First-principles data

1. non-crystalline In-Zn oxide of metal composition In:Zn = 2:1, In atom (bonded to 6 O; 3.60 Å from the defect) at an O vacancy holding one H (charge +1; as H on metal; the missing O was bonded to 4 In; nearest metals In at 1.9 Å, In at 2.1 Å, In at 2.4 Å, In at 2.6 Å and In at 3.3 Å): LAK on r²SCAN geometries (remark: such values missed their lab check, which had only other elements; a learned potential made the glass) quadrupole coupling constant C_Q of ¹¹⁵In -126 MHz
2. fluorinated anatase TiO2(101), with 5.2 terminal F and 5.2 bridging F per nm², etch step *TiF2 + HCl(g) → *TiF2-Cl + H (on 1 O) (HCl splitting its H-Cl bond), 1.16 nm² cell: transition-state theory on rev-vdW-DF2//r²SCAN+rVV10 (remark: not checked against measurements) log10 of the reaction rate per free site in s⁻¹ from the gas phase at 1 Torr and 25 °C -17.3, log10 of the reaction rate per free site in s⁻¹ from the gas phase at 1 Torr and 250 °C -8.9, log10 of the reaction rate per free site in s⁻¹ from the gas phase at 1 Torr and 600 °C -4.3, log₁₀[k(25 °C)/s⁻¹] for reaction from the adsorbed complex -10.9, log₁₀[k(250 °C)/s⁻¹] for reaction from the adsorbed complex -1.8
3. vapor-phase oxidative addition (OA) step Rh(CH2CHCH2)(CO)2 + Cl2 → Rh(CH2CHCH2)Cl2(CO)2: ωB97X-D3(BJ) Cl···Cl separation in the product (cleaved bond) 4.69 Å, bond order (Mayer) of the cleaved chlorine–chlorine bond in the reaction product 0.08, rhodium–chlorine separation, shorter new bond in the product 2.34 Å, Mayer BO of the shorter new Rh-Cl bond in the product 0.93, rhodium–chlorine separation, longer new bond in the product 2.35 Å, Mayer BO of the longer new Rh-Cl bond in the product 0.93
4. HfZrO4 [Pc], La on Hf's site next to a vacancy of O, polar orthorhombic phase, Hf and Zr in alternate (001) planes, charge -2, spin 1/2, on the O site with 2 Hf and 1 Zr at a mean 2.11 Å, about C1 symmetry: DD-PBE0 on HSE06 geometries total spin-up minus spin-down population of the Hf atoms 0.14 electrons, total spin-up minus spin-down population of the La atoms 0.11 electrons, total spin-up minus spin-down population of the O atoms 0.36 electrons, total spin-up minus spin-down population of the Zr atoms 0.38 electrons
5. a free-standing (010) film of 6 cation layers cut from non-polar orthorhombic (Pbcn) ZrO2, indexed on a 5.0 × 5.6 × 5.2 Å cell, with 2 H2O taken up on each face per 26 Å² cell: HSE06 on r²SCAN+rVV10 geometries (remark: not checked against measurements; the Pbcn crystal isn't quite a minimum; the bare film is only metastable; it may have no barrier to the lower form; sensitive to the arrangement of H; only metastable) ionization potential change ΔI compared with the bare slab (bulk valence band top to vacuum level, both faces averaged) 1.22 eV
6. single Si adatom on the Pd-terminated surface of the Fe2P-type Pd2Si(11-20) slab, lowest-energy termination, no surface reconstruction: PBEsol + transition-state theory with r²SCAN vibrations (remark: the same calculation in r2SCAN missed its lab check on pure metals' adatoms; the vibrations may not be converged with the k-points; a lower path may exist; no saddle was resolved above the path's highest minimum; the saddle point is unconfirmed; this ideal face wouldn't be stable in equilibrium; the crystal distorts easily, so it may depend on the cell; may be far off, as the crystal is nearly unstable) log10 of the surface-defect hopping diffusivity in cm²/s at 300 °C, transverse to [001] -12.3, base-10 logarithm of the surface mass-transport coefficient δD in cm³ s⁻¹ across [001] at 100 °C, stoichiometric material -38.9, base-10 logarithm of the surface mass-transport coefficient δD in cm³ s⁻¹ across [001] at 300 °C, stoichiometric material -30.6, base-10 logarithm of the surface mass-transport coefficient δD in cm³ s⁻¹ across [001] at 400 °C, stoichiometric material -28.4
7. reaction HMe-amd* → Me-amd* + H* on Ni/Si-terminated NiSi(010) (axes b < a < c), HMe-amd: N,N'-dimethylacetamidine, Me-amd: N,N'-dimethylacetamidinate: rev-vdW-DF2 d_TS(N-H), breaking bond 1.35 Å, magnitude of the imaginary frequency at the transition state in the rigid-slab approximation 1101 cm-1, net charge on the adsorbate at the saddle point (Bader partitioning) -0.61 e, ZPE difference between transition state and initial state -0.18 eV
8. 4H-silicon carbide, H_{i}–V_{C}, at a hexagonal (h) C lattice site, total spin moment 0 μB in the +3 charge state and 1 μB in the +2 charge state, a metastable rather than ground state in the +3 charge state: HISS (remark: one charge is never the lowest (negative U); other motions may carry the capture; one vibration describes it poorly; such barriers missed their lab check, and real ones can be far lower) Marcus activation energy for electron capture by the defect in charge state +3 1.03 eV
9. V2N [P-31m], Bi on N's site, the lowest of the inequivalent sites, rich limits set by the pure elements or spontaneous vacancies, ignoring other compounds: PBEsol on r²SCAN geometries (remark: not checked against measurements) solution energy of Bi under V-rich conditions, relative to bulk Bi 7.64 eV, solution energy of Bi under N-rich conditions, relative to bulk Bi 11.01 eV
10. zinc telluride, Sb_{Te} center, charge -1, defect conc. 1E20 cm-3, w/o free-carrier scattering: HSE06 (partly with r²SCAN force constants) + T-matrix and Boltzmann transport (remark: the same calculation in r2SCAN missed its lab check on dopants that give free carriers; the defect's scattering is probably a little low; the change in the bonds probably reaches beyond the atoms calculated) lattice thermal conductivity κ_L at room temperature including only the force-constant perturbation of the defect 17.0 W/m-K
11. non-crystalline Ga-Zn oxide of metal composition Ga:Zn = 2:1, O atom (bonded to 2 Ga and 1 Zn; 2.91 Å from the defect) at interstitial H (charge -1; as H on metal; nearest metals Ga at 1.5 Å, Ga at 2.6 Å, Ga at 2.8 Å, Ga at 3.1 Å and Zn at 3.1 Å): LAK on r²SCAN geometries (remark: such values missed their lab check; a learned potential made the glass; usually not the lowest form at this charge; includes a lasting rearrangement of the glass) ¹⁷O NMR quadrupolar coupling parameter C_Q 4.83 MHz
12. gas-phase abstraction Ru(cymene)(tmm) + F → Ru(cyclo[C(C(CH3)2)CHCHC(CH3)CHCH])(tmm) + HF, cymene: p-cymene, tmm: trimethylenemethane: PW6B95-D3(BJ)//ωB97X-D3(BJ) (remark: the same calculation in ωB97M-V missed its lab check on activation energies) activation enthalpy at 298 K relative to the separated reactants on the doublet surface -159.0 kJ mol⁻¹
13. RhO(CH2CHCH2)* dissociation to Rh(CH2CHCH2)* + O* at the (100) surface of rhodium: harmonic transition-state theory on RPBE//rev-vdW-DF2 log₁₀ of the forward rate constant k_f (s⁻¹) at 200 °C 12.9, log₁₀ of the forward rate constant k_f (s⁻¹) at 300 °C 13.0, log₁₀ of the forward rate constant k_f (s⁻¹) at 400 °C 13.1, log10(k_rev/s⁻¹) at 300 °C, per site at unit coverages 10.4
14. layered hexagonal (held flat) AlN with Mg on 12.5% of the cation sites and Hf on 12.5% of the cation sites, with the dopants filling whole columns along c, no external stress, supercell composition Al36Mg6Hf6N48: LDA (remark: the same calculation in HSE06 missed its lab check) calculated band gap (counting any defect levels) 2.16 eV
15. gallium nitride, Li_{Ga}–Ge_{Ga}, charge 0, spin 1/2, about Cs symmetry, nucleus: Ga with 4 N at 1.93 to 1.96 Å, 1.94 Å from the atom with the most spin, mean of 2 alike: r²SCAN on HSE06 geometries (remark: the isotropic part lacks core polarization; in a test radical the isotropic part was over 25% off the all-electron value) ⁶⁹Ga isotropic hyperfine coupling -92.8 MHz, b(⁶⁹Ga) (axial hf term, A∥ = a + 2b) 1.06 MHz
16. amorphous In-Zn oxide (In:Zn = 5:1), O atom (bonded to 3 In; 3.01 Å from the defect) at an O vacancy with one H 3.7 Å away (charge -1; as H on metal; the missing O was bonded to 3 In; the metals nearest to the vacant site are In at 1.9 Å, In at 2.0 Å, In at 2.4 Å, In at 2.7 Å and Zn at 4.0 Å): HSE06 on r²SCAN geometries (remark: such values missed their lab check; a learned potential made the glass; the structure isn't a minimum in HSE06; it may ionize in a larger cell; metals trap two of the electrons, and in HSE06 such forms are almost never as stable as charge +1) ¹⁷O NMR quadrupolar coupling parameter C_Q 4.54 MHz
17. gaseous nitric acid (HNO3), O atom (bonded to N; one of 2 alike), free molecule: CCSD(T) with a fixed core hole on r²SCAN+rVV10 geometries O 1s binding energy shift relative to O bonded to 2 H in gas-phase H2O 0.63 eV
18. bare buckled-dimer Ge(100)-p(2×2) + O (1.6 nm⁻²), recoil ejection of Ge from the surface, kick along the outward normal to the Ge atom, which has 3 Ge-Ge and 2 Ge-O bonds to the surface and lies 0.82 Å below the highest atom, 1.28 nm² cell at 0 K, one trajectory after a recoil of 5.984 eV, the departing fragment being the kicked atoms with any ligands that hung on them, less any that have broken away: r²SCAN molecular dynamics peak binding force on the escaping fragment 2.86 eV/Å, elevation gain of the outgoing fragment where the pull-back force peaks 0.65 Å
19. silicon, N_{Si}–B_{Si}, overall spin moment 0 μB when the defect charge is 0, 1 μB when it is -1: HSE06 (remark: such barriers missed their lab check, and real ones can be far lower) classical electron trapping barrier from configuration-coordinate potential energy curves, defect charge 0 before capture 0.05 eV, Marcus activation energy for electron capture by the defect in charge state 0 0.03 eV
20. amorphous In-Ga-Zn-O (In:Ga:Zn = 2:1:2), In atom (bonded to 5 O at 2.08 to 2.30 Å), pristine structure from quench run 5: LAK on r²SCAN geometries (remark: such values missed their lab check, which had only other elements; a learned potential made the glass) quadrupole coupling constant C_Q of ¹¹⁵In 238 MHz
21. amorphous In-Ga-Zn-O (In:Ga:Zn = 2:1:3), Zn atom (bonded to 4 O at 1.96 to 2.06 Å), pristine structure from quench run 3: LAK on r²SCAN geometries (remark: such values missed their lab check; a learned potential made the glass) ⁶⁷Zn quadrupole coupling C_Q (eQV_zz/h) -17.0 MHz
22. ordered Mg0.5Zn0.5O [#26], Au_{Zn} center, chemically ordered alloy: HSE06 most positive stable charge 2 e, lower end of the stable charge-state range -1 e
23. HfSiO4 [I41/amd], Sb on Hf's site, charge 0, spin 1/2, about D2d symmetry, nucleus: Hf with 8 O at 2.11 to 2.27 Å, 3.63 Å from the atom with the most spin, mean of 4 alike: PBEsol on HSE06 geometries (remark: this charge is never the stable one; the isotropic part lacks core polarization) ¹⁷⁷Hf isotropic hyperfine parameter a_iso -2.28 MHz, ¹⁷⁷Hf anisotropic hyperfine parameter b (A∥ = a + 2b) -0.08 MHz
24. hydroxylated α-cristobalite SiO2(101) (single silanols, 4.9 OH/nm²), reaction O-AlMe2* + AcOH → O-AlMe(OAc)* + CH4 (co-reactant's ligand exchange; following O-H* + AlMe3 → O-AlMe2* + CH4; the grafted Al is bonded to one O and one OH of the surface), 1.63 nm² supercell: r²SCAN+rVV10 (remark: charges from the smooth valence density) transition-state Bader charge of the reacting aluminum atom 2.39 e, transition-state Bader charge of the reacting carbon atom -0.69 e, transition-state Bader charge of the reacting hydrogen atom 0.51 e